Within DFT-PBEsol, chlorine substituting for nickel at the Σ7 (321)[$\bar{1}$11] symmetric tilt grain boundary in CsCl-type NiAl (one solute atom per 0.92 nm²) (remark: not checked against measurements; the solute relaxes over 1 Å off that site) is found to have a lowest segregation energy, referenced to a substitutional site in bulk NiAl (negative values favour segregation) of -1.19 eV.